{"formula": "ScHfB4", "sg": "P6/mmm", "case": "(0001) surface", "xc": "r²SCAN", "vacuum work function [eV]": 3.15}
{"formula": "VKCl6(11-1) surface", "sg": "C2/c, #15", "xc": "r2SCAN+rVV10", "specific surface energy [J/m2]": 0.17}
{"formula": "TaCu2LiSe4", "sg": "P-42m, #111", "case": "temperature: 300", "xc": "Boltzmann equation in PET-MAD, on a structure that the potential relaxed and DFT didn't", "orientationally averaged κ_ph at T = 300 K from the BTE with MLIP force constants [W m⁻¹ K⁻¹]": 4.79, "lattice thermal conductivity (LTC) along the highest-LTC direction, MLFF-based BTE, 300 K [W m⁻¹ K⁻¹]": 6.01, "lowest principal lattice thermal conductivity (LTC) at 300 K from a phonon BTE calculation with a machine learning potential (MLP) [W m⁻¹ K⁻¹]": 2.34, "κ_L,max/κ_L,min at 300 K (MLIP, BTE)": 2.57, "average isotopically pure lattice thermal conductivity at 300 K (BTE, machine-learning potential) [W m⁻¹ K⁻¹]": 4.85, "MLIP-predicted mean relative line width of the phonon modes at 300 K from the Peierls-Boltzmann equation [%]": 2.46}
{"formula": "tripotassium orthovanadate (K3VO4)", "sg": "Pnma, #62", "xc": "r2SCAN+U", "magnetic moment [μB per atom]": 0.00}
{"formula": "GeSiAs2", "sg": "Cm", "xc": "r²SCAN", "theoretical density [g/cm^3]": 2.28, "energy above the convex hull of competing phases [meV atom⁻¹]": 27, "E_coh [eV per atom]": 3.63}
{"formula": "Pb3Ge10Te10S3", "sg": "R3, #146", "case": "temperature: 300, bands: hse06, carriers: holes, doping: 19", "xc": "r2SCAN's bands fitted to HSE06's (with spin-orbit coupling)", "bandgap of the input band structure (HSE06 with SOC) [eV]": 0.75}
{"formula": "koechlinite (MoBi2O6)", "case": "(131) surface plane", "xc": "r²SCAN", "specific surface energy [J/m2]": 0.56}
{"formula": "Cu3O4", "sg": "P4/m, #83", "xc": "r2SCAN+U", "cell volume per atom [Å3/atom]": 12.5}
{"formula": "ZnCu14Si4(112) surface", "sg": "I-42d, #122", "xc": "r²SCAN", "specific surface energy [J/m2]": 1.51}
{"formula": "TaHfCeO6", "sg": "P312, #149", "xc": "HSE", "remark": "the magnetic order is undecided", "maximum local magnetic moment [μ_B]": 0.95, "magnetisation μ_0M [T]": 0.09, "energy change from FM to the most stable non-FM ordering [meV per magnetic atom]": 0.0}
{"formula": "Y9Ba2P8", "sg": "P-3m1, #164", "xc": "r2SCAN+rVV10", "cell volume per atom [Å3/atom]": 26.8}
{"formula": "Zn2HgCu2", "sg": "I4/mmm, #139", "xc": "r2SCAN+rVV10", "theoretical density [g/cm^3]": 10.88, "energy above the convex hull of competing phases [meV atom⁻¹]": 116, "E_coh [eV per atom]": 2.45, "density of states at the Fermi level [per eV per atom]": 0.22}
{"formula": "HgGe2Si2O7", "sg": "P-1, #2", "case": "gap: HSE06, wavelength: 589, thickness: 500", "xc": "r2SCAN with independent particles and HSE06's gap, at 589 nm", "refractive index n at 589 nm (below the direct band gap)": 1.80, "birefringence Δn at 589 nm for a photon energy below the direct gap": 0.336}
{"formula": "TaRu3B", "sg": "Pm-3m", "xc": "r²SCAN", "cell volume per atom [Å3/atom]": 13.2}
{"formula": "V2MgO3", "sg": "P-3m1, #164", "xc": "r2SCAN+U", "theoretical density [g/cm^3]": 4.92, "energy above the convex hull of competing phases [meV atom⁻¹]": 5}
{"formula": "V2TiO7", "sg": "C2, #5", "xc": "r2SCAN+U, of the electrons alone, at long wavelengths", "optical birefringence": 0.251, "real part of the refractive index": 2.434}
{"formula": "Mn3VDy4B16", "sg": "Pm, #6", "case": "double counting: fixed, bands: r2scan, kelvin: 600", "xc": "r2SCAN+DMFT at 600 K with a fixed double counting, paramagnetic, with an assumed rate for phonons", "remark": "with mostly assumed scattering", "electrical resistivity at 600 K from dynamical mean-field theory [μΩ cm]": 276}
{"formula": "AlK6O3", "sg": "C2/m, #12", "case": "wavelength: 633, thickness: 10", "xc": "r²SCAN", "CIE b*": 71, "chroma √(a*² + b*²)": 72, "flat-surface absorptance averaged over the solar spectrum [%]": 43, "luminous transmittance in daylight (10 nm film) [%]": 96, "bandwidth of hyperbolic dispersion [eV]": 0.00, "reflectivity difference ΔR between polarisations at λ = 633 nm [points]": 24}
{"formula": "WSc2B6(10-12) surface", "sg": "P63/mmc, #194", "xc": "r²SCAN", "vacuum work function [eV]": 3.74}
{"formula": "HgNi3O8Te2", "sg": "R-3m, #166", "case": "temperature: 300", "xc": "Boltzmann equation in PET-OMat, on a structure that the potential relaxed and DFT didn't", "MLIP-predicted mean relative line width of the phonon modes at 300 K from the Peierls-Boltzmann equation [%]": 2.30, "off-diagonal share of the lattice thermal conductivity at 300 K in an MLIP-based BTE calculation [%]": 6.00, "fractional four-phonon scattering rate Γ_4/Γ_tot of heat-carrying phonons at 300 K from the Boltzmann transport equation (BTE) using an ML interatomic potential [%]": 5.0, "MFP below which phonons contribute 50% of κ_lat at 300 K (ML potential, BTE) [nm]": 40.8}
{"formula": "Tc3H", "sg": "R-3c, #167", "xc": "r²SCAN", "magnetic moment [μB per atom]": 0.00}
{"formula": "NiPtO3", "sg": "Pna21", "xc": "r2SCAN+U", "remark": "without scattering by spins", "κ_ph,a (300 K, r2SCAN+U BTE) [W m⁻¹ K⁻¹]": 29.03, "b-axis κ_L at 300 K from the phonon BTE with r2SCAN+U [W m⁻¹ K⁻¹]": 27.69, "c-axis lattice thermal conductivity at 300 K from the Boltzmann transport equation with r2SCAN+U [W m⁻¹ K⁻¹]": 25.43, "largest principal value of the r2SCAN+U BTE lattice thermal conductivity tensor at 300 K [W m⁻¹ K⁻¹]": 29.03, "directionally averaged isotopically pure lattice thermal conductivity κ_lat at 300 K from the Boltzmann transport equation with r²SCAN+U [W m⁻¹ K⁻¹]": 27.77}
{"formula": "MnCoB2", "sg": "Pmc21", "xc": "r²SCAN", "bulk modulus B [GPa]": 256}
{"formula": "Ni2TaTeSe", "sg": "Pnma, #62", "xc": "r²SCAN", "e-ph-limited resistivity at 300 K, minimised over current direction [μΩ cm]": 45.43}